Relaxed structures from a DFT study of Pd on Si's site at the Lomer edge dislocation in Si (Fd-3m)

They can include metastable forms and reference structures, such as a clean host or a free molecule. Learned potentials proposed many of the starting structures, and made any amorphous part.

The defect in the dipole's cell (PdSi559, charge +2), relaxed in r2SCAN:
560
Lattice="19.118 -19.3038 -1.9265 19.1181 19.3038 1.9234 0 0 15.3992" pbc="T T T"
Si 19.197 -17.251 -0.002
Si 21.209 -15.867 -0.004
Si 17.378 -15.844 -0.004
Si 15.895 -11.677 -0.002
Si 19.628 -11.738 -0.004
Si 23.466 -11.73 -0.003
Si 12.129 -11.553 0
Si 25.447 -10.368 -0.002
Si 14.051 -10.283 -0.002
Si 17.783 -10.313 -0.003
Si 21.55 -10.342 -0.003
Si 8.276 -6.474 -0.001
Si 12.121 -6.464 -0.002
Si 15.837 -6.286 -0.003
Si 19.539 -6.18 -0.002
Si 23.406 -6.165 -0.002
Si 27.365 -6.051 -0.002
Si 31.277 -6.036 -0.002
Si 10.194 -5.234 -0.002
Si 6.491 -5.019 -0.001
Si 13.903 -5.01 -0.003
Si 17.594 -4.79 -0.002
Si 21.407 -4.797 -0.001
Si 25.315 -4.759 -0.002
Si 33.338 -4.74 -0.001
Si 29.32 -4.576 -0.002
Si 9.007 -1.239 -0.002
Si 11.388 -1.237 -0.001
Si 5.417 -0.762 0
Si 22.777 -0.802 0.002
Si 1.545 -0.707 0
Si 14.979 -0.74 -0.002
Si 35.904 -0.666 -0.002
Si 26.701 -0.57 -0.001
Si 18.913 -0.527 0
Si 31.962 -0.548 -0.002
Si 20.175 2.075 1.825
Si 18.842 -18.593 1.922
Si 17.578 -14.488 1.922
Si 21.394 -14.496 1.921
Si 19.527 -13.106 1.921
Si 23.392 -13.133 1.922
Si 15.82 -12.99 1.923
Si 10.197 -9.011 1.924
Si 14.058 -8.997 1.923
Si 17.786 -8.975 1.921
Si 21.552 -8.95 1.922
Si 25.45 -8.934 1.924
Si 29.314 -8.93 1.925
Si 8.257 -7.749 1.924
Si 12.126 -7.74 1.922
Si 15.902 -7.605 1.92
Si 19.631 -7.552 1.921
Si 23.473 -7.567 1.923
Si 27.382 -7.49 1.926
Si 10.2 -3.99 1.923
Si 6.592 -3.72 1.925
Si 13.816 -3.706 1.92
Si 17.425 -3.392 1.892
Si 21.251 -3.419 1.92
Si 25.217 -3.389 1.944
Si 33.466 -3.343 1.924
Si 29.325 -3.118 1.927
Si 8.511 -2.472 1.922
Si 11.888 -2.471 1.923
Si 4.99 -2.093 1.924
Si 15.409 -2.075 1.917
Si 23.151 -2.08 1.923
Si 19.261 -1.978 1.895
Si 35.566 -2.019 1.923
Si 27.086 -1.912 1.926
Si 31.569 -1.898 1.923
Si 7.936 1.9 1.924
Si 12.431 1.904 1.925
Si 3.939 2.023 1.923
Si 16.41 2.05 1.927
Si 24.098 2.052 1.894
Si 34.514 2.096 1.922
Si 27.616 2.466 1.918
Si 30.997 2.478 1.926
Si 10.184 3.118 1.924
Si 6.04 3.347 1.923
Si 14.314 3.36 1.927
Si 22.084 3.385 1.867
Si 18.23 3.488 1.928
Si 25.682 3.695 1.917
Si 32.915 3.725 1.923
Si 29.301 3.989 1.922
Si 8.254 7.486 1.924
Si 12.124 7.488 1.925
Si 16.022 7.585 1.928
Si 19.872 7.563 1.923
Si 23.605 7.614 1.923
Si 27.377 7.74 1.923
Si 10.191 8.928 1.925
Si 14.047 8.945 1.926
Si 17.95 8.959 1.925
Si 21.719 8.982 1.924
Si 25.449 9.003 1.924
Si 29.307 9.012 1.922
Si 23.684 12.995 1.924
Si 16.112 13.138 1.925
Si 19.977 13.111 1.926
Si 18.11 14.501 1.925
Si 21.926 14.492 1.924
Si 19.197 -17.251 3.848
Si 21.209 -15.867 3.846
Si 17.378 -15.844 3.846
Si 15.895 -11.676 3.847
Si 19.627 -11.737 3.846
Si 23.466 -11.73 3.847
Si 12.128 -11.553 3.849
Si 25.447 -10.368 3.848
Si 14.05 -10.283 3.847
Si 17.782 -10.312 3.846
Si 21.549 -10.341 3.847
Si 12.122 -6.464 3.847
Si 15.845 -6.276 3.834
Si 19.535 -6.18 3.844
Si 23.404 -6.165 3.848
Si 31.277 -6.036 3.85
Si 10.194 -5.236 3.848
Si 6.491 -5.02 3.849
Si 13.904 -5.009 3.844
Si 17.603 -4.77 3.827
Si 21.403 -4.798 3.843
Si 33.338 -4.74 3.849
Si 9.005 -1.239 3.847
Si 11.386 -1.239 3.848
Si 5.416 -0.761 3.85
Si 14.973 -0.751 3.846
Si 18.842 -0.695 3.845
Si 22.73 -0.686 3.809
Si 35.902 -0.666 3.848
Si 26.669 -0.556 3.844
Si 31.959 -0.547 3.848
Si 7.545 0.55 3.848
Si 12.837 0.555 3.847
Si 3.602 0.671 3.848
Si 16.777 0.686 3.842
Si 20.654 0.712 3.769
Si 24.532 0.754 3.84
Si 34.087 0.765 3.847
Si 28.118 1.241 3.847
Si 30.498 1.242 3.848
Si 10.186 4.577 3.85
Si 6.166 4.744 3.848
Si 21.895 4.766 3.82
Si 25.597 5.003 3.84
Si 33.014 5.024 3.848
Si 29.307 5.235 3.847
Si 8.227 6.039 3.849
Si 19.968 6.186 3.842
Si 23.657 6.272 3.828
Si 27.377 6.462 3.845
Si 31.226 6.476 3.847
Si 25.454 10.287 3.849
Si 23.61 11.681 3.848
Si 20.308 17.255 3.848
Si 8.275 -6.477 3.851
Si 27.367 -6.054 3.859
Si 25.317 -4.767 3.864
Si 29.319 -4.578 3.851
Si 1.544 -0.707 3.85
Si 14.201 4.752 3.853
Si 18.081 4.832 3.863
Si 12.145 6.044 3.852
Si 16.087 6.186 3.855
Si 17.954 10.348 3.851
Si 21.722 10.318 3.85
Si 14.054 10.375 3.852
Si 16.036 11.736 3.85
Si 19.877 11.742 3.85
Si 12.13 11.823 3.851
Si 22.126 15.847 3.851
Si 18.296 15.871 3.851
Si 20.3 2.049 5.743
Si 18.841 -18.593 5.772
Si 17.578 -14.487 5.772
Si 21.393 -14.496 5.771
Si 19.526 -13.105 5.771
Si 23.392 -13.133 5.772
Si 15.82 -12.989 5.772
Si 10.195 -9.014 5.774
Si 14.06 -8.992 5.768
Si 17.785 -8.972 5.77
Si 21.549 -8.949 5.771
Si 25.448 -8.934 5.774
Si 29.315 -8.931 5.777
Si 8.25 -7.759 5.772
Si 12.125 -7.74 5.771
Si 15.905 -7.597 5.763
Si 23.47 -7.566 5.773
Si 19.628 -7.549 5.77
Si 27.382 -7.492 5.78
Si 10.196 -3.99 5.772
Si 6.59 -3.719 5.774
Si 13.807 -3.712 5.771
Si 17.391 -3.44 5.768
Si 21.218 -3.431 5.77
Si 25.165 -3.345 5.77
Si 33.461 -3.342 5.773
Si 29.312 -3.114 5.773
Si 8.508 -2.472 5.772
Si 11.883 -2.472 5.773
Si 4.989 -2.093 5.774
Si 15.402 -2.083 5.77
Si 19.207 -2.039 5.771
Si 23.056 -2.013 5.761
Si 35.564 -2.018 5.772
Si 27.06 -1.897 5.772
Si 31.563 -1.896 5.773
Si 7.939 1.899 5.773
Si 12.443 1.9 5.774
Si 3.939 2.023 5.774
Si 16.442 2.027 5.772
Si 24.103 2.082 5.767
Si 34.515 2.096 5.772
Si 27.621 2.474 5.773
Si 30.994 2.474 5.773
Si 10.19 3.116 5.774
Si 6.042 3.346 5.773
Si 14.336 3.349 5.774
Si 18.286 3.439 5.768
Si 22.116 3.443 5.765
Si 25.696 3.713 5.773
Si 32.912 3.723 5.772
Si 29.307 3.993 5.774
Si 8.254 7.486 5.775
Si 12.125 7.487 5.777
Si 16.026 7.579 5.78
Si 19.876 7.554 5.772
Si 23.594 7.592 5.762
Si 27.375 7.737 5.771
Si 10.192 8.928 5.777
Si 14.049 8.942 5.778
Si 17.953 8.953 5.773
Si 21.72 8.976 5.772
Si 25.439 8.989 5.766
Si 29.304 9.01 5.77
Si 23.685 12.992 5.775
Si 16.112 13.138 5.776
Si 19.978 13.109 5.776
Si 18.111 14.5 5.775
Si 21.927 14.491 5.775
Si 19.197 -17.251 7.698
Si 21.209 -15.867 7.695
Si 17.378 -15.844 7.696
Si 15.895 -11.674 7.697
Si 19.626 -11.736 7.696
Si 23.465 -11.73 7.697
Si 12.132 -11.547 7.7
Si 25.446 -10.368 7.697
Si 14.055 -10.274 7.698
Si 17.781 -10.309 7.696
Si 21.548 -10.34 7.697
Si 8.273 -6.478 7.695
Si 12.118 -6.466 7.697
Si 15.832 -6.295 7.697
Si 19.531 -6.183 7.697
Si 23.397 -6.163 7.698
Si 27.35 -6.036 7.698
Si 31.272 -6.033 7.697
Si 10.191 -5.237 7.695
Si 6.49 -5.02 7.698
Si 13.901 -5.012 7.696
Si 17.584 -4.797 7.697
Si 21.399 -4.797 7.698
Si 25.288 -4.736 7.698
Si 33.335 -4.739 7.697
Si 29.312 -4.572 7.697
Si 9.005 -1.239 7.697
Si 11.386 -1.239 7.698
Si 5.415 -0.762 7.699
Si 14.973 -0.756 7.698
Si 1.544 -0.707 7.7
Si 18.844 -0.702 7.698
Si 22.719 -0.672 7.699
Si 35.902 -0.666 7.698
Si 26.663 -0.551 7.698
Si 31.957 -0.546 7.698
Si 7.545 0.55 7.698
Si 12.84 0.552 7.698
Si 3.601 0.67 7.698
Si 16.782 0.677 7.698
Si 20.657 0.708 7.698
Si 24.529 0.759 7.699
Si 34.087 0.766 7.696
Si 28.116 1.242 7.699
Si 30.497 1.243 7.699
Si 10.19 4.576 7.699
Si 6.167 4.744 7.698
Si 14.212 4.744 7.699
Si 18.107 4.804 7.698
Si 21.916 4.798 7.699
Si 25.602 5.012 7.7
Si 33.014 5.023 7.697
Si 29.311 5.238 7.7
Si 8.229 6.038 7.699
Si 12.152 6.038 7.699
Si 16.105 6.169 7.699
Si 19.973 6.188 7.699
Si 23.671 6.294 7.699
Si 27.383 6.466 7.699
Si 31.229 6.479 7.699
Si 17.956 10.344 7.7
Si 21.723 10.312 7.7
Si 25.445 10.27 7.698
Si 14.053 10.377 7.699
Si 16.038 11.734 7.7
Si 19.878 11.739 7.7
Si 23.609 11.677 7.698
Si 12.129 11.823 7.7
Si 22.125 15.848 7.7
Si 18.294 15.872 7.7
Si 20.306 17.255 7.698
Si 18.841 -18.593 9.621
Si 17.577 -14.487 9.621
Si 21.393 -14.496 9.621
Si 19.526 -13.105 9.62
Si 23.391 -13.133 9.621
Si 15.82 -12.988 9.621
Si 10.198 -9.011 9.625
Si 14.062 -8.991 9.628
Si 17.785 -8.973 9.623
Si 21.55 -8.949 9.622
Si 25.449 -8.934 9.621
Si 29.315 -8.932 9.617
Si 8.258 -7.748 9.622
Si 12.127 -7.739 9.623
Si 15.906 -7.596 9.631
Si 23.47 -7.566 9.622
Si 19.629 -7.549 9.624
Si 27.382 -7.493 9.615
Si 10.195 -3.992 9.621
Si 6.59 -3.72 9.623
Si 13.807 -3.712 9.622
Si 17.391 -3.44 9.626
Si 21.217 -3.43 9.627
Si 25.165 -3.345 9.626
Si 33.461 -3.342 9.623
Si 29.312 -3.114 9.622
Si 8.508 -2.472 9.622
Si 11.882 -2.474 9.622
Si 4.989 -2.093 9.623
Si 15.401 -2.084 9.625
Si 19.206 -2.039 9.626
Si 23.056 -2.012 9.637
Si 35.564 -2.019 9.622
Si 27.06 -1.897 9.624
Si 31.563 -1.896 9.622
Si 7.939 1.899 9.623
Si 12.443 1.9 9.623
Si 3.939 2.022 9.623
Si 16.441 2.027 9.624
Si 24.103 2.082 9.631
Si 34.515 2.096 9.621
Si 27.62 2.474 9.625
Si 30.994 2.474 9.624
Si 10.19 3.116 9.623
Si 6.041 3.346 9.622
Si 14.336 3.349 9.624
Si 18.285 3.44 9.629
Si 22.116 3.443 9.633
Si 25.695 3.713 9.628
Si 32.913 3.723 9.621
Si 29.307 3.992 9.624
Si 8.254 7.485 9.623
Si 12.127 7.484 9.622
Si 16.026 7.579 9.617
Si 19.876 7.554 9.626
Si 23.595 7.592 9.637
Si 27.376 7.738 9.627
Si 10.195 8.922 9.623
Si 14.05 8.941 9.62
Si 17.953 8.953 9.625
Si 21.72 8.976 9.627
Si 25.44 8.989 9.629
Si 29.305 9.012 9.623
Si 23.684 12.993 9.623
Si 16.11 13.138 9.624
Si 19.977 13.11 9.624
Si 18.11 14.5 9.624
Si 21.926 14.491 9.623
Si 20.3 2.05 9.653
Si 19.197 -17.251 11.547
Si 21.209 -15.867 11.545
Si 17.378 -15.844 11.545
Si 15.896 -11.676 11.547
Si 19.627 -11.737 11.546
Si 23.466 -11.73 11.546
Si 12.13 -11.552 11.55
Si 25.446 -10.367 11.546
Si 14.051 -10.283 11.548
Si 17.783 -10.312 11.547
Si 21.549 -10.341 11.546
Si 8.277 -6.474 11.548
Si 12.123 -6.464 11.549
Si 23.404 -6.165 11.547
Si 27.367 -6.054 11.536
Si 31.277 -6.037 11.545
Si 10.195 -5.234 11.548
Si 6.491 -5.019 11.548
Si 25.316 -4.766 11.532
Si 33.337 -4.74 11.547
Si 29.319 -4.579 11.544
Si 9.005 -1.24 11.547
Si 11.386 -1.24 11.547
Si 5.416 -0.762 11.549
Si 14.973 -0.751 11.55
Si 1.544 -0.707 11.549
Si 35.902 -0.667 11.547
Si 31.958 -0.547 11.548
Si 7.545 0.549 11.547
Si 12.837 0.554 11.549
Si 3.601 0.67 11.547
Si 34.087 0.765 11.545
Si 30.498 1.242 11.549
Si 10.186 4.577 11.548
Si 6.166 4.744 11.547
Si 14.202 4.75 11.545
Si 18.08 4.834 11.532
Si 33.014 5.025 11.545
Si 8.226 6.039 11.548
Si 12.146 6.041 11.546
Si 16.086 6.187 11.542
Si 31.227 6.478 11.547
Si 17.954 10.349 11.548
Si 21.722 10.318 11.549
Si 25.454 10.287 11.547
Si 14.054 10.375 11.545
Si 16.036 11.736 11.548
Si 19.877 11.743 11.549
Si 23.61 11.681 11.548
Si 12.13 11.822 11.546
Si 22.125 15.847 11.549
Si 18.294 15.871 11.549
Si 20.306 17.255 11.547
Si 15.846 -6.275 11.56
Si 19.535 -6.18 11.551
Si 13.905 -5.009 11.55
Si 17.603 -4.77 11.568
Si 21.403 -4.798 11.553
Si 18.842 -0.695 11.552
Si 22.729 -0.685 11.589
Si 26.669 -0.556 11.553
Si 16.777 0.686 11.555
Si 20.654 0.713 11.627
Si 24.531 0.754 11.558
Si 28.117 1.24 11.55
Si 21.895 4.767 11.577
Si 25.597 5.003 11.56
Si 29.308 5.236 11.55
Si 19.968 6.186 11.555
Si 23.657 6.272 11.57
Si 27.378 6.462 11.552
Si 18.842 -18.593 13.471
Si 17.578 -14.488 13.471
Si 21.394 -14.496 13.47
Si 19.527 -13.106 13.47
Si 23.392 -13.133 13.471
Si 15.821 -12.99 13.471
Si 10.197 -9.011 13.474
Si 14.058 -8.997 13.473
Si 17.786 -8.974 13.472
Si 21.552 -8.95 13.472
Si 25.45 -8.934 13.472
Si 29.314 -8.93 13.471
Si 8.257 -7.748 13.473
Si 12.126 -7.74 13.473
Si 15.902 -7.605 13.474
Si 19.631 -7.551 13.474
Si 23.473 -7.567 13.472
Si 27.382 -7.49 13.47
Si 10.201 -3.988 13.473
Si 6.592 -3.719 13.474
Si 13.816 -3.706 13.474
Si 17.425 -3.392 13.503
Si 21.25 -3.419 13.476
Si 25.216 -3.389 13.453
Si 33.465 -3.343 13.473
Si 29.325 -3.119 13.468
Si 8.511 -2.472 13.472
Si 11.888 -2.47 13.473
Si 4.99 -2.093 13.473
Si 15.41 -2.074 13.479
Si 23.15 -2.078 13.477
Si 19.261 -1.977 13.502
Si 35.566 -2.019 13.472
Si 27.086 -1.913 13.47
Si 31.569 -1.898 13.472
Si 7.936 1.899 13.473
Si 12.43 1.903 13.472
Si 3.938 2.022 13.473
Si 16.409 2.05 13.47
Si 24.097 2.052 13.504
Si 34.514 2.096 13.471
Si 27.616 2.467 13.479
Si 30.997 2.478 13.472
Si 10.183 3.117 13.473
Si 6.04 3.346 13.472
Si 14.314 3.359 13.471
Si 22.083 3.386 13.531
Si 18.227 3.492 13.467
Si 25.681 3.695 13.483
Si 32.915 3.725 13.469
Si 29.302 3.989 13.474
Si 8.253 7.486 13.473
Si 12.124 7.488 13.471
Si 16.022 7.586 13.469
Si 19.872 7.563 13.474
Si 23.605 7.614 13.475
Si 27.377 7.741 13.475
Si 10.191 8.928 13.471
Si 14.047 8.945 13.471
Si 17.95 8.959 13.473
Si 21.719 8.982 13.474
Si 25.449 9.003 13.471
Si 29.307 9.012 13.472
Si 23.685 12.995 13.473
Si 16.111 13.138 13.473
Si 19.977 13.111 13.474
Si 18.11 14.501 13.474
Si 21.926 14.492 13.473
Si 20.17 2.08 13.569
Si 7.546 0.55 15.398
Si 12.837 0.56 15.398
Si 3.602 0.67 15.397
Si 16.775 0.715 15.398
Pd 20.841 0.724 15.393
Si 24.546 0.678 15.399
Si 34.089 0.764 15.396
Si 28.136 1.23 15.398
Si 30.511 1.248 15.398
Si 10.185 4.578 15.398
Si 6.166 4.744 15.397
Si 14.199 4.753 15.398
Si 18.071 4.847 15.398
Si 21.919 4.817 15.398
Si 25.602 5.009 15.399
Si 33.015 5.023 15.396
Si 29.31 5.235 15.398
Si 8.226 6.04 15.398
Si 12.143 6.045 15.398
Si 16.08 6.195 15.398
Si 19.964 6.196 15.398
Si 23.677 6.302 15.399
Si 27.383 6.464 15.398
Si 31.228 6.476 15.397
Si 17.953 10.349 15.399
Si 21.721 10.32 15.399
Si 25.453 10.287 15.398
Si 14.053 10.376 15.398
Si 16.036 11.736 15.399
Si 19.876 11.744 15.399
Si 23.61 11.682 15.398
Si 12.129 11.823 15.398
Si 22.126 15.848 15.399
Si 18.295 15.871 15.4
Si 20.308 17.255 15.397
